Zr3RuN (Cmcm) by r2SCAN -> ε$_{2}$ at 3 eV excluding the intraband (Drude) term 15, ε$_{2}$ at 5 eV excluding the intraband (Drude) term 10
rhombohedral Ca2 Cu15 Zn2 (R-3m, rhombohedral) by r2SCAN -> ε$_{2}$ at 0.5 eV excluding the intraband (Drude) term 121, ε$_{2}$ at 0.75 eV excluding the intraband (Drude) term 71, ε$_{2}$ at 1 eV excluding the intraband (Drude) term 28, ε$_{2}$ at 1.25 eV excluding the intraband (Drude) term 16, ε$_{2}$ at 1.5 eV excluding the intraband (Drude) term 10, ε$_{2}$ at 2 eV excluding the intraband (Drude) term 8.6
orthorhombic Ge2 Ni8 Si1 (Immm, orthorhombic) by r2SCAN -> ε$_{2}$ at 3 eV excluding the intraband (Drude) term 9.0, ε$_{2}$ at 5 eV excluding the intraband (Drude) term 8.2
tetragonal Ba6 O2 Sb3 (I4/mmm, tetragonal) by r2SCAN+rVV10 -> ε$_{2}$ at 0.5 eV excluding the intraband (Drude) term 14, ε$_{2}$ at 0.75 eV excluding the intraband (Drude) term 4.0, ε$_{2}$ at 1 eV excluding the intraband (Drude) term 1.7, ε$_{2}$ at 1.25 eV excluding the intraband (Drude) term 0.79, ε$_{2}$ at 1.5 eV excluding the intraband (Drude) term 0.07, ε$_{2}$ at 2 eV excluding the intraband (Drude) term 1.7
orthorhombic Ga1 O1 Sc4 (Cmcm, orthorhombic) by r2SCAN -> ε$_{2}$ at 0.5 eV excluding the intraband (Drude) term 44, ε$_{2}$ at 0.75 eV excluding the intraband (Drude) term 24, ε$_{2}$ at 1 eV excluding the intraband (Drude) term 22, ε$_{2}$ at 1.25 eV excluding the intraband (Drude) term 18, ε$_{2}$ at 1.5 eV excluding the intraband (Drude) term 20, ε$_{2}$ at 2 eV excluding the intraband (Drude) term 19
Co2CrIn (Fm-3m) by r2SCAN -> ε$_{2}$ at 3 eV excluding the intraband (Drude) term 21, ε$_{2}$ at 5 eV excluding the intraband (Drude) term 6.5
monoclinic Au1 P1 Sn3 (P2$_{1}$/m, monoclinic) by r2SCAN+rVV10 -> ε$_{2}$ at 3 eV excluding the intraband (Drude) term 15, ε$_{2}$ at 5 eV excluding the intraband (Drude) term 6.7
monoclinic Al1 Ba2 Ni2 (C2/c, monoclinic) by r2SCAN -> ε$_{2}$ at 3 eV excluding the intraband (Drude) term 8.7, ε$_{2}$ at 5 eV excluding the intraband (Drude) term 3.7
cubic Ce1 O4 Pu2 (Fd-3m, cubic) by r2SCAN+U -> ε$_{2}$ at 3 eV excluding the intraband (Drude) term 2.1, ε$_{2}$ at 5 eV excluding the intraband (Drude) term 1.4
orthorhombic ordered W$_{0.5}$Mo$_{0.5}$B (Pmc2$_{1}$, orthorhombic) by r2SCAN -> ε$_{2}$ at 3 eV excluding the intraband (Drude) term 14, ε$_{2}$ at 5 eV excluding the intraband (Drude) term 13
Pt2RhIn (P4/mmm) by r2SCAN -> ε$_{2}$ at 0.5 eV excluding the intraband (Drude) term 31, ε$_{2}$ at 0.75 eV excluding the intraband (Drude) term 37, ε$_{2}$ at 1 eV excluding the intraband (Drude) term 37, ε$_{2}$ at 1.25 eV excluding the intraband (Drude) term 34, ε$_{2}$ at 1.5 eV excluding the intraband (Drude) term 28, ε$_{2}$ at 2 eV excluding the intraband (Drude) term 25
Pd6SbAs2 (C2/m) by r2SCAN -> ε$_{2}$ at 0.5 eV excluding the intraband (Drude) term 102, ε$_{2}$ at 0.75 eV excluding the intraband (Drude) term 60, ε$_{2}$ at 1 eV excluding the intraband (Drude) term 46, ε$_{2}$ at 1.25 eV excluding the intraband (Drude) term 39, ε$_{2}$ at 1.5 eV excluding the intraband (Drude) term 28, ε$_{2}$ at 2 eV excluding the intraband (Drude) term 19
triclinic Ge4 P4 Rh1 (P1, triclinic) by r2SCAN -> ε$_{2}$ at 0.5 eV excluding the intraband (Drude) term 22, ε$_{2}$ at 0.75 eV excluding the intraband (Drude) term 15, ε$_{2}$ at 1 eV excluding the intraband (Drude) term 11, ε$_{2}$ at 1.25 eV excluding the intraband (Drude) term 6.2, ε$_{2}$ at 1.5 eV excluding the intraband (Drude) term 4.3, ε$_{2}$ at 2 eV excluding the intraband (Drude) term 4.4
cubic Ag1 Au1 In1 La1 (F-43m, cubic) by r2SCAN -> ε$_{2}$ at 0.5 eV excluding the intraband (Drude) term 55, ε$_{2}$ at 0.75 eV excluding the intraband (Drude) term 75, ε$_{2}$ at 1 eV excluding the intraband (Drude) term 52, ε$_{2}$ at 1.25 eV excluding the intraband (Drude) term 38, ε$_{2}$ at 1.5 eV excluding the intraband (Drude) term 26, ε$_{2}$ at 2 eV excluding the intraband (Drude) term 9.9
Ta6CrAl (Pm-3) by r2SCAN -> ε$_{2}$ at 0.5 eV excluding the intraband (Drude) term 81, ε$_{2}$ at 0.75 eV excluding the intraband (Drude) term 60, ε$_{2}$ at 1 eV excluding the intraband (Drude) term 49, ε$_{2}$ at 1.25 eV excluding the intraband (Drude) term 49, ε$_{2}$ at 1.5 eV excluding the intraband (Drude) term 47, ε$_{2}$ at 2 eV excluding the intraband (Drude) term 31
tetragonal Ga7 Ir1 Sr2 (P-4m2, tetragonal) by r2SCAN -> ε$_{2}$ at 0.5 eV excluding the intraband (Drude) term 69, ε$_{2}$ at 0.75 eV excluding the intraband (Drude) term 33, ε$_{2}$ at 1 eV excluding the intraband (Drude) term 23, ε$_{2}$ at 1.25 eV excluding the intraband (Drude) term 17, ε$_{2}$ at 1.5 eV excluding the intraband (Drude) term 14, ε$_{2}$ at 2 eV excluding the intraband (Drude) term 30
monoclinic Ir2 Si4 Y3 (C2/m, monoclinic) by r2SCAN -> ε$_{2}$ at 0.5 eV excluding the intraband (Drude) term 53, ε$_{2}$ at 0.75 eV excluding the intraband (Drude) term 40, ε$_{2}$ at 1 eV excluding the intraband (Drude) term 27, ε$_{2}$ at 1.25 eV excluding the intraband (Drude) term 18, ε$_{2}$ at 1.5 eV excluding the intraband (Drude) term 17, ε$_{2}$ at 2 eV excluding the intraband (Drude) term 12
monoclinic Ir4 Sr3 Zn2 (C2/m, monoclinic) by r2SCAN -> ε$_{2}$ at 0.5 eV excluding the intraband (Drude) term 42, ε$_{2}$ at 0.75 eV excluding the intraband (Drude) term 31, ε$_{2}$ at 1 eV excluding the intraband (Drude) term 25, ε$_{2}$ at 1.25 eV excluding the intraband (Drude) term 17, ε$_{2}$ at 1.5 eV excluding the intraband (Drude) term 14, ε$_{2}$ at 2 eV excluding the intraband (Drude) term 16
NdPtGe2 (Immm) by r2SCAN -> ε$_{2}$ at 0.5 eV excluding the intraband (Drude) term 36, ε$_{2}$ at 0.75 eV excluding the intraband (Drude) term 32, ε$_{2}$ at 1 eV excluding the intraband (Drude) term 19, ε$_{2}$ at 1.25 eV excluding the intraband (Drude) term 19, ε$_{2}$ at 1.5 eV excluding the intraband (Drude) term 19, ε$_{2}$ at 2 eV excluding the intraband (Drude) term 18
La2RhPd4Sb3 (P-4m2) by r2SCAN -> ε$_{2}$ at 0.5 eV excluding the intraband (Drude) term 53, ε$_{2}$ at 0.75 eV excluding the intraband (Drude) term 39, ε$_{2}$ at 1 eV excluding the intraband (Drude) term 30, ε$_{2}$ at 1.25 eV excluding the intraband (Drude) term 21, ε$_{2}$ at 1.5 eV excluding the intraband (Drude) term 19, ε$_{2}$ at 2 eV excluding the intraband (Drude) term 12
BaIr4Sn6 (I-42m) by r2SCAN -> ε$_{2}$ at 3 eV excluding the intraband (Drude) term 20, ε$_{2}$ at 5 eV excluding the intraband (Drude) term 10
Ca5PdAu4 (P4/mmm) by r2SCAN -> ε$_{2}$ at 0.5 eV excluding the intraband (Drude) term 18, ε$_{2}$ at 0.75 eV excluding the intraband (Drude) term 9.1, ε$_{2}$ at 1 eV excluding the intraband (Drude) term 19, ε$_{2}$ at 1.25 eV excluding the intraband (Drude) term 11, ε$_{2}$ at 1.5 eV excluding the intraband (Drude) term 5.5, ε$_{2}$ at 2 eV excluding the intraband (Drude) term 6.6
tetragonal Ca1 Mg1 Sr1 Zn1 (P4mm, tetragonal) by r2SCAN -> ε$_{2}$ at 0.5 eV excluding the intraband (Drude) term 90, ε$_{2}$ at 0.75 eV excluding the intraband (Drude) term 28, ε$_{2}$ at 1 eV excluding the intraband (Drude) term 12, ε$_{2}$ at 1.25 eV excluding the intraband (Drude) term 9.5, ε$_{2}$ at 1.5 eV excluding the intraband (Drude) term 11, ε$_{2}$ at 2 eV excluding the intraband (Drude) term 9.9
Ba2CaTe2 (P4/mbm) by r2SCAN+rVV10 -> ε$_{2}$ at 3 eV excluding the intraband (Drude) term 3.0, ε$_{2}$ at 5 eV excluding the intraband (Drude) term 9.8
rhombohedral Au1 In1 Pd2 Sc4 (R-3m, rhombohedral) by r2SCAN -> ε$_{2}$ at 0.5 eV excluding the intraband (Drude) term 83, ε$_{2}$ at 0.75 eV excluding the intraband (Drude) term 45, ε$_{2}$ at 1 eV excluding the intraband (Drude) term 18, ε$_{2}$ at 1.25 eV excluding the intraband (Drude) term 10, ε$_{2}$ at 1.5 eV excluding the intraband (Drude) term 7.8, ε$_{2}$ at 2 eV excluding the intraband (Drude) term 8.4
La2RhPd3In2 (P3m1) by r2SCAN -> ε$_{2}$ at 0.5 eV excluding the intraband (Drude) term 91, ε$_{2}$ at 0.75 eV excluding the intraband (Drude) term 42, ε$_{2}$ at 1 eV excluding the intraband (Drude) term 25, ε$_{2}$ at 1.25 eV excluding the intraband (Drude) term 18, ε$_{2}$ at 1.5 eV excluding the intraband (Drude) term 16, ε$_{2}$ at 2 eV excluding the intraband (Drude) term 10
orthorhombic Hf3 Ni2 Rh1 (Cmmm, orthorhombic) by r2SCAN -> ε$_{2}$ at 3 eV excluding the intraband (Drude) term 12, ε$_{2}$ at 5 eV excluding the intraband (Drude) term 12
trigonal C2 In2 Ta3 Ti1 (P3m1, trigonal) by r2SCAN -> ε$_{2}$ at 3 eV excluding the intraband (Drude) term 19, ε$_{2}$ at 5 eV excluding the intraband (Drude) term 14
orthorhombic Ge2 Hf2 Ir1 Rh1 (Pmc2$_{1}$, orthorhombic) by r2SCAN -> ε$_{2}$ at 0.5 eV excluding the intraband (Drude) term 22, ε$_{2}$ at 0.75 eV excluding the intraband (Drude) term 13, ε$_{2}$ at 1 eV excluding the intraband (Drude) term 13, ε$_{2}$ at 1.25 eV excluding the intraband (Drude) term 29, ε$_{2}$ at 1.5 eV excluding the intraband (Drude) term 24, ε$_{2}$ at 2 eV excluding the intraband (Drude) term 22
hexagonal In2 Yb1 (P6$_{3}$/mmc, hexagonal) by r2SCAN -> ε$_{2}$ at 3 eV excluding the intraband (Drude) term 18, ε$_{2}$ at 5 eV excluding the intraband (Drude) term 4.3
orthorhombic Pd3 Y2 (Immm, orthorhombic) by r2SCAN -> ε$_{2}$ at 3 eV excluding the intraband (Drude) term 11, ε$_{2}$ at 5 eV excluding the intraband (Drude) term 7.9
orthorhombic Al1 Au1 (Pnma, orthorhombic) by r2SCAN -> ε$_{2}$ at 0.5 eV excluding the intraband (Drude) term 25, ε$_{2}$ at 0.75 eV excluding the intraband (Drude) term 17, ε$_{2}$ at 1 eV excluding the intraband (Drude) term 18, ε$_{2}$ at 1.25 eV excluding the intraband (Drude) term 24, ε$_{2}$ at 1.5 eV excluding the intraband (Drude) term 29, ε$_{2}$ at 2 eV excluding the intraband (Drude) term 23